At the LDA level, ZnRb2H4 (I4/mmm) shows an E_f of -0.2 eV/atom.